{"formula": "Co₆PtNi", "sg": "C2/m", "case": "+2.4% uniaxial strain along [100], other dimensions held", "xc": "PET-OMat-S (machine-learned potential)", "energy relative to the unstrained cell [meV/atom]": 5.954, "uniaxial stress, positive in tension [GPa]": 6.724}
{"formula": "ordered Sr₂CaSn₀.₅Ge₀.₅Se₄", "sg": "C2/m", "case": "+2.4% shear strain between [001] and [010]", "xc": "DFT (r2SCAN)", "energy relative to the unstrained cell [meV/atom]": 2.499, "shear stress [GPa]": 1.177}
{"formula": "TiNbRu₂Co₂", "sg": "Imm2", "case": "+1.5% biaxial strain in the (010) plane", "xc": "MACE-MPA-0 (machine-learned potential)", "energy relative to the unstrained cell [meV/atom]": 5.637, "mean in-plane stress, positive in tension [GPa]": 4.179}
{"formula": "PbS", "sg": "Amm2", "case": "+1% biaxial strain in the (001) plane", "xc": "DFT (r2SCAN)", "energy relative to the unstrained cell [meV/atom]": 0.444, "mean in-plane stress, positive in tension [GPa]": 0.267}
{"formula": "Ag₉Cu", "sg": "P4/m", "case": "-3% biaxial strain in the (100) plane", "xc": "PET-OMAD-S (machine-learned potential)", "energy relative to the unstrained cell [meV/atom]": 12.59, "mean in-plane stress, positive in tension [GPa]": -4.057}
{"formula": "K₂AgCl", "sg": "Cmcm", "case": "+6.75% shear strain between [001] and [100]", "xc": "DFT-PBEsol", "energy relative to the unstrained cell [meV/atom]": 5.346, "shear stress [GPa]": 0.771}
{"formula": "LaTeSe₂O", "sg": "P4/nmm", "case": "+1.5% biaxial strain in the (001) plane", "xc": "DFT (r2SCAN)", "remark": "doubtful", "energy relative to the unstrained cell [meV/atom]": 5.401}
{"formula": "Ta₂O₅", "sg": "C2/m", "case": "-1.5% biaxial strain in the (010) plane", "xc": "SevenNet-l3i5 (machine-learned potential)", "energy relative to the unstrained cell [meV/atom]": 3.229, "mean in-plane stress, positive in tension [GPa]": -1.859}
{"formula": "BaSrPdAg₃Ga₄", "sg": "I2₁2₁2₁", "case": "+4.5% uniaxial strain along [001], other dimensions held", "xc": "PET-MAD-S 1.6 (machine-learned potential)", "energy relative to the unstrained cell [meV/atom]": 10.18, "uniaxial stress, positive in tension [GPa]": 2.935}
{"formula": "ordered Cd₀.₆Hg₀.₄S₀.₆Te₀.₄", "sg": "I4̄m2", "case": "+2.4% uniaxial strain along [001], other dimensions held", "xc": "Stillinger-Weber (force field)", "energy relative to the unstrained cell [meV/atom]": 3.991, "uniaxial stress, positive in tension [GPa]": 1.871}
{"formula": "V5MnSi2", "sg": "P-4m2", "case": "+1.5% uniaxial strain along [001], other dimensions held", "xc": "DFT (r2SCAN)", "remark": "doubtful", "energy relative to the unstrained cell [meV/atom]": 3.831}
{"formula": "V4Co5Sb5", "sg": "I-4", "case": "-1% biaxial strain in the (100) plane", "xc": "PET-OMat-S (machine-learned potential)", "energy relative to the unstrained cell [meV/atom]": 2.518, "mean in-plane stress, positive in tension [GPa]": -2.396}
{"formula": "HP1-SiS₂", "sg": "P2₁/c", "case": "+1.2% shear strain between [010] and [100]", "xc": "PET-OMat-S+D3(BJ) (machine-learned potential)", "energy relative to the unstrained cell [meV/atom]": 0.100, "shear stress [GPa]": 0.128}
{"formula": "Cs₂PbTe₂", "sg": "Ibam", "case": "+1.2% biaxial strain in the (001) plane", "xc": "DFT-PBEsol", "energy relative to the unstrained cell [meV/atom]": 1.096, "mean in-plane stress, positive in tension [GPa]": 0.300}
{"formula": "Ba3Ag3AuIn2", "sg": "Cm", "case": "+1% biaxial strain in the (100) plane", "xc": "PET-OMat-S (machine-learned potential)", "energy relative to the unstrained cell [meV/atom]": 0.978, "mean in-plane stress, positive in tension [GPa]": 0.507}
{"formula": "ordered Mg₀.₆Hg₀.₄S₀.₂Te₀.₈", "sg": "R3m", "case": "+1% uniaxial strain along [1-100]", "xc": "WC", "energy relative to the unstrained cell [meV/atom]": 0.355, "uniaxial stress, positive in tension [GPa]": 0.373}
{"formula": "Mo₁₅Sn₂Se₁₉", "sg": "R3̄c", "case": "-2% biaxial strain in the (0001) plane", "xc": "PET-MAD-S 1.6 (machine-learned potential)", "energy relative to the unstrained cell [meV/atom]": 2.780, "mean in-plane stress, positive in tension [GPa]": -0.994}
{"formula": "Co₃CuAl₄", "sg": "P2/m", "case": "+1.2% uniaxial strain along [001]", "xc": "PET-OMat-S (machine-learned potential)", "energy relative to the unstrained cell [meV/atom]": 1.130, "uniaxial stress, positive in tension [GPa]": 2.491}
{"formula": "Al₄B₃P₃As₄", "sg": "R3m", "case": "+1.5% uniaxial strain along [0001], other dimensions held", "xc": "MACE-MPA-0 (machine-learned potential)", "energy relative to the unstrained cell [meV/atom]": 2.037, "uniaxial stress, positive in tension [GPa]": 2.312}
{"formula": "MnNi₅", "sg": "P6̄2m", "case": "-1.5% biaxial strain in the (0001) plane", "xc": "hybrid DFT (HSE06)", "remark": "doubtful", "energy relative to the unstrained cell [meV/atom]": 5.570, "mean in-plane stress, positive in tension [GPa]": -5.199}
{"formula": "ordered TiW₀.₅Mo₀.₅Co₄", "sg": "P3m1", "case": "+1.8% shear strain between [0001] and [1-100]", "xc": "SevenNet-0 (machine-learned potential)", "energy relative to the unstrained cell [meV/atom]": 0.220, "shear stress [GPa]": 0.313}
{"formula": "Sc₂Ga₃", "sg": "Immm", "case": "+1.5% biaxial strain in the (100) plane", "xc": "PET-OMAD-S (machine-learned potential)", "energy relative to the unstrained cell [meV/atom]": 3.221, "mean in-plane stress, positive in tension [GPa]": 1.604}
{"formula": "TaNb₂Si₂", "sg": "P4/mbm", "case": "+0.8% biaxial strain in the (110) plane", "xc": "MACE-MPA-0 (machine-learned potential)", "energy relative to the unstrained cell [meV/atom]": 2.463, "mean in-plane stress, positive in tension [GPa]": 3.101}
{"formula": "IrRh3Al12", "sg": "Imm2", "case": "+1.8% shear strain between [100] and [001]", "xc": "CHGNet 0.3.0 (machine-learned potential)", "energy relative to the unstrained cell [meV/atom]": 0.070, "shear stress [GPa]": 0.100}
{"formula": "Sc₅GaN₆", "sg": "C2/m", "case": "+3% biaxial strain in the (001) plane, other dimensions held", "xc": "hybrid DFT (HSE06)", "remark": "doubtful: two programs disagree under PBEsol", "energy relative to the unstrained cell [meV/atom]": 31.96}
{"formula": "Cd2Zn3STe4", "sg": "R3m", "case": "+6.75% shear strain between [1-100] and [11-20]", "xc": "DFT (r2SCAN)", "energy relative to the unstrained cell [meV/atom]": 7.184, "shear stress [GPa]": 1.108}
{"formula": "SC16 GaAs", "sg": "Pa-3", "case": "+1.6% biaxial strain in the (001) plane", "xc": "r²SCANh", "energy relative to the unstrained cell [meV/atom]": 4.967, "mean in-plane stress, positive in tension [GPa]": 2.340}
{"formula": "Zr2InN", "sg": "P63/mmc", "case": "+1.6% biaxial strain in the (0001) plane, other dimensions held", "xc": "SevenNet-0 (machine-learned potential)", "energy relative to the unstrained cell [meV/atom]": 7.130, "mean in-plane stress, positive in tension [GPa]": 3.885}
{"formula": "Mo₂Ir₃Co₃", "sg": "Pm", "case": "+1% uniaxial strain along [100]", "xc": "PET-OMat-S (machine-learned potential)", "energy relative to the unstrained cell [meV/atom]": 1.521, "uniaxial stress, positive in tension [GPa]": 3.587}
{"formula": "alpha-NbO₂", "sg": "I4₁/a", "case": "-1% biaxial strain in the (001) plane", "xc": "MACE-MPA-0 (machine-learned potential)", "energy relative to the unstrained cell [meV/atom]": 2.207, "mean in-plane stress, positive in tension [GPa]": -2.886}
{"formula": "BeAg2SnSe4", "sg": "I-42m", "case": "+2% biaxial strain in the (001) plane", "xc": "DFT (r2SCAN)", "energy relative to the unstrained cell [meV/atom]": 3.690, "mean in-plane stress, positive in tension [GPa]": 1.200}
{"formula": "Ag₇Zr₆F₃₁", "sg": "R3̄", "case": "+1% uniaxial strain along [11-20]", "xc": "PET-OMat-S (machine-learned potential)", "energy relative to the unstrained cell [meV/atom]": 0.294, "uniaxial stress, positive in tension [GPa]": 0.726}